DFT results

compound & system & functional & remark & result \\
\hline
NiAl (CsCl structure) Σ3 (112)[1-10] STGB containing W substituted for Ni & solute concentration per unit boundary area: 1.24 nm⁻² & DFT-r2SCAN & - & min. W-Al interatomic distance, d_min 2.51 Å; min. W-Ni interatomic distance, d_min 2.80 Å; W solute Bader net charge -3.09 e; segregation-induced normal expansion of the grain boundary, relative to the undecorated boundary 0.06 Å \\
adatom of aluminum on the Al-terminated (111) facet of OsAl in the CsCl structure & without reconstruction, thermodynamically most stable termination & RPBE & not checked against measurements; this ideal face wouldn't be stable in equilibrium; uses lower magnetic states in which it wasn't relaxed & effective formation energy for the stoichiometric composition of the bulk at 300 °C, relative to that bulk -0.81 eV \\
otherwise H-covered Si0.5Ge0.5(001)-2×1, strained to the lattice of Si (−2.0%) & reaction SiH2Cl2(g) → SiH2Cl* + Cl* (dissociative adsorption) at the two atoms of one dimer (bare Ge and bare Ge), 2.36 nm² cell & r2SCAN+rVV10 & one random arrangement of the alloy & bond distance of the new Si-Ge bond in the product state 2.37 Å; bond distance of the new Cl-Ge bond in the product state 2.19 Å \\
AlMe2Cl adsorbed on bare NiSi(010), in the setting Pnma, whose b is the shortest axis & coverage 0.89 per nm², reacted: split into AlCH3Cl (on Ni and Si) and CH3 (on Si), 1 Al-C bond opened & r2SCAN+rVV10 & not checked against measurements; the thin slab distorts; counts from the monomer, though the vapour can be largely dimers; the surface is metastable, as it has a lower form; other products may be lower & energy of reactive adsorption from the gas phase, negative for exothermic adsorption -2.53 eV \\
ZnO & Sc-for-Zn substitution (Sc_Zn), net charge +1 per defect, number density 1 x 10^20/cm^3, scattering by free charge carriers excluded & HSE06 (partly with r2SCAN force constants) + T-matrix and Boltzmann transport & the same calculation in r2SCAN missed its lab check on dopants that give free carriers; the defect's scattering is probably a little low & mean phonon-defect scattering rate at 1.5 THz (force-constant perturbation only) 1.2 ns⁻¹; mean phonon-defect scattering rate at 2 THz (force-constant perturbation only) 3.8 ns⁻¹; mean phonon-defect scattering rate at 3 THz (force-constant perturbation only) 19 ns⁻¹; mean phonon-defect scattering rate at 4 THz (force-constant perturbation only) 10 ns⁻¹ \\
net reaction Ni(CO)4 → Ni + 4 CO (solid Ni, gas-phase Ni(CO)4 and CO) & - & ωB97M(2) with measured sublimation enthalpies & the same calculation in ωB97M-V missed its lab check & 298 K reaction enthalpy 4.01 eV \\
reaction 6 AlH3(N(CH3)3)(g) + 1/2 [ScI3]2(g) → Al3Sc(s) + 3 AlI(g) + 6 N(CH3)3(g) + 9 H2(g) & - & rev-vdW-DF2 & this method missed its lab check, putting depositions too far uphill & reaction energy (electronic) 4.64 eV; ΔG_rxn (200 °C, each gas at 1 bar) -2.72 eV; ΔG_rxn (300 °C, each gas at 1 bar) -4.14 eV; ΔG_rxn (400 °C, each gas at 1 bar) -5.57 eV \\
gas-phase dissociative electron attachment e⁻ + MoO2Cl(OMe) → MoO2(OMe) + Cl⁻ & - & B2GP-PLYP-D3(BJ)//ωB97X-D3(BJ) & not checked against measurements & thermodynamic threshold energy at 0 K 0.93 eV \\